Simulation summary

At the r2SCAN with spin–orbit coupling + Boltzmann transport with a constant mean free path level, ThSi2-type barium digermanide (r2SCAN structure) (remark: the same calculation in r2SCAN missed its lab check) shows a Hall carrier concentration n_H at 295 K (from the magnitude of the mean R_H) of 2.35 ×10²² cm⁻³ and a Hall mobility per nm of mean free path at 295 K of 0.820 cm² V⁻¹ s⁻¹.
At the r2SCAN + a Boltzmann size-effect model level, TiNi2Cu [No. 59] (averaged over orientations, single crystal with fully diffuse surfaces, with the a axis shorter than b) (remark: not checked against measurements; its bulk resistivity comes from a calculation that missed its lab check) shows a film resistivity ρ at t = 5 nm, T = 295 K of 31.1 μΩ cm, a film resistivity ρ at t = 10 nm, T = 295 K of 24.1 μΩ cm, a film resistivity ρ at t = 20 nm, T = 295 K of 20.4 μΩ cm and a film resistivity ρ at t = 50 nm, T = 295 K of 18.2 μΩ cm.
At the PBEsol on r2SCAN+rVV10 geometries level, tetragonal (P4mm) PbTiO3(001) sandwiched between short-circuited Pt(001) electrodes (17 cation planes thick, ending in TiO2, at -2% biaxial strain, fcc Pt strained to fit the film, abrupt single-domain model) (remark: the same calculation in HSE06 missed its lab check) shows a Φ_n (P pointing away from the interface) of 0.98 eV, a Φ_n (P pointing toward the interface) of 1.21 eV, a p-type Schottky barrier with polarisation pointing away from the interface of 0.77 eV and a hole injection barrier at the electrode to which the polarization points of 0.53 eV.
According to r2SCAN on HSE06 geometries, a N antisite on the Al site in aluminum nitride (charge +1, spin 1/2, about Cs symmetry, nucleus: Al with 4 N at 1.86 to 2.11 Å, 3.12 Å from the atom with the most spin) (remark: the sign means little, as η is near 1) has a ²⁷Al C_Q of 10.4 MHz.
According to r2SCAN ΔSCF, a Zn atom (neighbours O at 1.90, 2.04, 2.08, 2.12 and 2.19 Å; nearest metal Ga at 2.73 Å) in amorphous In-Ga-Zn oxide (In:Ga:Zn = 1:1:2) (defect-free, quenched sample 4) (remark: not checked against measurements; a learned potential made the glass) has a Zn 2p BE shift vs. mean Zn BE of the defect-free film of -0.14 eV.
According to scalar-relativistic r2SCAN, the isolated neutral C–Sc diatomic system (lowest electronic state found, spin-unrestricted) has a number of excess majority-spin electrons at a distance of 0.4 Å of 1, a number of excess majority-spin electrons at a distance of 0.45 Å of 1, a number of excess majority-spin electrons at a distance of 0.5 Å of 1, a number of excess majority-spin electrons at a distance of 0.6 Å of 1, a number of excess majority-spin electrons at a distance of 0.7 Å of 1 and a number of excess majority-spin electrons at a distance of 0.8 Å of 1.
According to CCSD(T)//ωB97X-D3(BJ), the gas-phase insertion WOF4 + SiCl2 → WO(SiCl2F)F3 (remark: the same calculation in ωB97M-V missed its lab check on activation energies; its basis overbinds saddles with such heavy atoms, so the barrier is probably too low) has a H(TS) − H(separated reactants) at 298 K on the singlet (S = 0) surface of -14.6 kJ/mol.
At the ωB97M-V//ωB97X-D3(BJ) level, the gas-phase ion-pair formation e⁻ + HfCp(NH2)3 → Hf(NH2)3⁺ + Cp⁻ + e⁻ (remark: not checked against measurements) shows a thermochemical threshold at 0 K of 8.38 eV.
At the HSE06-D3(BJ)//r2SCAN+rVV10 level, the reaction O-H* + Ru(chd)(CO)3 → O-Ru(CO)3(chd·H)* (Ru(chd)(CO)3 = tricarbonyl(1,3-cyclohexadiene)ruthenium) at a full inhibitor layer of acetic acid (bound by AcOH + OH* → C2H3O2* + H2O; 0.7 per nm²) on methylated amorphous SiO2 (a model of SiOCH), with 2.8 Si-CH3 and 1.4 OH per nm² (1.45 nm² cell) (remark: not checked against measurements; one patch of a glass that a learned potential made; the slab may have a lower form) shows a reaction energy to the adsorbed products, relative to the separated reactants of 1.96 eV.
At the r2SCAN molecular dynamics level, the Si PKA in silicon carbide [No. 186] (4H polytype, on one of the polytype's inequivalent sites, bonded to 4 C, 192-atom cell at 0 K, kicked about 3° off [10-10], 17° from pointing at a bonded neighbour, on a line that passes 0.5 Å from the C atom 1.8 Å ahead) shows a peak kinetic energy of any non-PKA atom (29.7 eV recoil) of 13.5 eV.
At the harmonic transition-state theory on rev-vdW-DF2 level, the surface reaction (CH3)3CN(a) → CH3C(CH2)(CH3)N(a) + H(a) on the Si termination of hexagonal MoSi2(10-11) (remark: this method missed its lab check on barriers; the surface itself rearranges) shows a log10(k_1/s⁻¹), forward step, T = 200 °C of -4.4, a log10(k_1/s⁻¹), forward step, T = 300 °C of -1.4, a log10(k_1/s⁻¹), forward step, T = 400 °C of 0.6 and a log10(k_rev/s⁻¹) at 300 °C, per site at unit coverages of 0.2.
At the r2SCAN on r2SCAN+rVV10 geometries level, a C atom (in C8H25HfN4; bonded to 3 H and N; C-N 1.48 Å; one of 2 alike) of reacted Hf(NMe2)4 (turned into C8H25HfN4 (with H from the slab, on O)) on β-Si3N4 (0001) with surface densities of 6.0 nm⁻² for OH and 6.0 nm⁻² for NH (coverage 0.67 per nm²) (remark: the surface is metastable, as it has a lower form; other products may be lower) shows a C Bader charge (ground state) of 0.28 e, a Bader charge on C in the core-hole state, including the charge of the hole of -0.80 e, an adsorbate Bader electron gain in the core-hole state (overstates charge transfer) of 0.07 and an initial-state C 1s CLS range over like atoms (max − min) of 0.12 eV.
According to DFT-PBEsol, Si substituting for Mo at the metastable form of the coincidence interface of tetragonal MoSi2(110) with O-terminated α-quartz SiO2(0001) (one antisite atom per 1.59 nm², matched at 9:7 surface cells, rotated by 19°, SiO2 strained by 4.4% and 4%) (remark: the same calculation in r2SCAN missed its lab check; an idealized interface, with no sites tried inside the SiO2; the partner has distorted; the clean interface may be only metastable; the conductor would break within itself first; the fracture surfaces are metastable; the bare oxygen-rich face may have a lower form) has a Rice–Wang ΔW_sep per antisite atom (MoSi2 fracture surface, < 0 embrittling) of -0.12 eV.
According to ωB97M-V/SMD//B3LYP-D4, the third transition state in the aqueous cleavage of the Si-O bond of Si(OH)3-OHf(OH)3 (a cluster model of a silicate of Hf) by HF with H3O⁺ (3 further explicit waters, etchant at 1 mol/L, its parts already together, associative path; at this point: Si-O breaks) has a Si-O Wiberg bond order (bond to the leaving group) of 0.20, a central Si atomic charge (IAO) of 1.96 e and an IAO atomic charge on the departing O atom of -0.82 e.
According to ωB97M-V//ωB97X-D3(BJ), the gas-phase ion-pair formation e⁻ + ClO2 → ClO⁺ + O⁻ + e⁻ (remark: not checked against measurements) has a thermochemical threshold at 0 K of 11.77 eV.
According to DFT (r2SCAN), tetragonal dimolybdenum nitride (remark: not checked against measurements; the phonons aren't converged; the lattice has imaginary phonons at 295 K in one or more functionals) has a ρλ along the a axis at constant λ of 7.88 ×10⁻¹⁶ Ω m², a (ρ₀λ)_c, constant mean free path of 8.84 ×10⁻¹⁶ Ω m² and a directionally averaged resistivity–mean free path product, constant-λ approximation of 8.17 ×10⁻¹⁶ Ω m².
At the rev-vdW-DF2 level, CH2C(C)O(a) → CH2(a) + CCO(a) on the ruthenium (0001) surface (remark: this method missed its lab check) shows a forward activation barrier from the adsorbed reactant of 0.54 eV.
At the scalar-relativistic MP2 level, the isolated neutral He–Ta diatomic system (lowest electronic state found, head-on collision, by centre-of-mass energy) (remark: not checked against measurements; lacks spin-orbit coupling, which matters here) shows a closest-approach distance at 1 eV of 1.728 Å, a closest-approach distance at 3 eV of 1.427 Å, a closest-approach distance at 10 eV of 1.161 Å, a closest-approach distance at 30 eV of 0.919 Å and a closest-approach distance at 100 eV of 0.662 Å.
At the r2SCAN+rVV10 level, the In2S3 analogue of monolayer α-In2Se3 (uniform polarization reversal at fixed lattice, starting with the fourfold metal below and sixfold above, s is the path length over all atoms) (remark: not checked against measurements) shows a height of the middle anion above the metals' mean at s = 2.93 Å of 0.01 Å, a height of the middle anion above the metals' mean at s = 3.41 Å of -0.09 Å, a height of the middle anion above the metals' mean at s = 3.79 Å of -0.17 Å, a height of the middle anion above the metals' mean at s = 4.27 Å of -0.27 Å, a height of the middle anion above the metals' mean at s = 4.64 Å of -0.32 Å and a height of the middle anion above the metals' mean at s = 5.04 Å of -0.36 Å.
At the HSE06 on r2SCAN+rVV10 geometries level, an unsupported orthorhombic TiO2(110) film (α-PbO2 type, Pbcn, 2 cation layers) (indexed on a 4.5 × 5.5 × 4.9 Å cell, bare) (remark: this method missed its lab check; the k-mesh can miss a band edge) shows an ionisation energy from the bulk band edge (mean of both faces) of 7.93 eV.
At the HSE06-D3(BJ)//r2SCAN+rVV10 level, the reaction GeH3SiH3(g) → GeH2SiH3* + H* (dissociative adsorption) at the two atoms of one dimer (bare Si and bare Si) on bare Si(001) slab with 2×1 surface periodicity (2.36 nm² cell) (remark: r2SCAN+rVV10 missed its lab check on barriers) shows a forward barrier from the adsorbed state of 0.32 eV, a transition state energy E_TS referenced to the non-interacting reactants of -0.60 eV, a reverse barrier of 2.23 eV and an overall barrier E_b (biggest climb from any state to a downstream state in the energy diagram) of 0.32 eV.
According to binary-encounter-Bethe (BEB) theory on Hartree-Fock orbitals with an ωB97M-V threshold, gaseous SiBr2I (name: dibromoiodosilyl radical) (remark: not checked against measurements) has a ⟨σ_ion v⟩ for Maxwellian electrons at kT_e = 2 eV of 6.3e-16 m³/s, a ⟨σ_ion v⟩ for Maxwellian electrons at kT_e = 3 eV of 4.7e-15 m³/s, a ⟨σ_ion v⟩ for Maxwellian electrons at kT_e = 5 eV of 2.8e-14 m³/s and a ⟨σ_ion v⟩ for Maxwellian electrons at kT_e = 10 eV of 1.3e-13 m³/s.
At the PBEsol ΔSCF on r2SCAN geometries level, the vacancy–Ga complex (V_O–Ga_In) in bixbyite indium oxide (charge +2, on the In site with 6 O at 2.13 to 2.23 Å, atom: O with 1 Ga at 1.96 Å and 3 In at 2.14 to 2.41 Å, 2.0 Å from the defect) (remark: such values missed their lab check) shows an O 1s core-level shift relative to the perfect crystal of 1.00 eV.
At the TASK level, an O vacancy with added F near the interface of HfO2/SiO2 on Si0.75Ge0.25(001) strained to Si (0.1 Å into the amorphous SiO2 from interface 1, the upper (001) face of Si0.75Ge0.25 against SiO2) (remark: one site in one model; shallow levels aren't counted) shows a lowest-energy charge state with the Fermi level at the Si0.75Ge0.25 valence band edge of 1 e and a q(E_F = E_CBM), Si0.75Ge0.25 of -1 e.
According to RPBE//r2SCAN+rVV10, the reaction Et2S → C4H9S* + H* (by C-H scission; Et2S = diethyl sulfide) on clean Mo(110) (1.12 nm² cell) (remark: not checked against measurements) has a ΔE, separated reactants → adsorbed products, annealed surface of -1.15 eV.
According to B3LYP-D4/C-PCM, the first transition state in the aqueous cleavage of the Si-N bond of Si(NH2)-NH at a corner of the cage Si4(NH)6, whose other corners bear H (a cluster model of silicon nitride) by HF2⁻ (3 further explicit waters, etchant at 1 mol/L, associative path; at this point: Si-F forms) has a Si-N bond distance (bond to the leaving group) of 1.773 Å, an abs(ν_imag) of 146 cm⁻¹, a Si-F distance (forming bond) of 2.296 Å and a ∠(incoming group···central atom–leaving group) of 171 degrees.
According to DFT (r2SCAN), a Si atom occupying a N lattice site in titanium nitride (remark: not checked against measurements) has a one third of the trace of the isotropic elastic dipole tensor, Tr(P)/3 (positive if the defect expands the lattice) of 23.0 eV.
According to transition-state theory on RPBE//r2SCAN+rVV10, the reaction PH3(g) → PH2* + H* (dissociative adsorption) at the two atoms of one dimer (bare Si and bare Si) on Si0.75Ge0.25 (001) surface, 2×1 reconstruction, no adsorbates (2.41 nm² cell) (remark: r2SCAN+rVV10 missed its lab check on barriers; one random arrangement of the alloy) has a base-10 logarithm of the rate constant (s⁻¹) at 800 °C, with the adsorbed state as the initial state of 9.2 and a base-10 logarithm of the rate constant (s⁻¹) at 1000 °C, with the adsorbed state as the initial state of 9.7.
At the r2SCAN (VASP) level, interstitial Fe at the coherent twin boundary on (111) in Ge [Fd-3m] (charge 0, relative to its lowest site in the bulk) (remark: not checked against measurements) shows a segregation energy at a site with 6 germanium neighbours, 0.0 Å from the fault centre of -0.141 eV, a segregation energy at a site with 4 germanium neighbours, 0.0 Å from the fault centre of 0.185 eV, a segregation energy at a site with 6 germanium neighbours, 1.7 Å from the fault centre of 0.016 eV, a segregation energy at a site with 6 germanium neighbours, 3.3 Å from the fault centre of 0.140 eV, a segregation energy at a site with 6 germanium neighbours, 6.6 Å from the fault centre of 0.163 eV and a segregation energy at a site with 6 germanium neighbours, 8.2 Å from the fault centre of 0.149 eV.
According to r2SCAN-D4//ωB97X-D3(BJ), gaseous AlBr2I (name: dibromoiodoaluminium) (remark: this method's mean absolute error is over its lab check's limit) has a vertical ionisation energy (VIE) of 9.65 eV.
According to ωB97M-V//ωB97X-D3(BJ), the dissociation of gaseous TaO(OH)⁺ into Ta(OH) and O⁺ (remark: not checked against measurements) has an energy change on dissociation at 0 K of 14.13 eV.
At the DFT (r2SCAN) level, a Be atom occupying a Zr lattice site in baddeleyite (zirconia) (remark: this charge state isn't settled) shows a d_min(Be–O), q = +2 of 1.66 Å, an off-centre displacement of the Be atom at charge +2 of 0.84 Å, a d_min(Be–O), q = +1 of 1.62 Å and an off-centre displacement of the Be atom at charge +1 of 0.97 Å.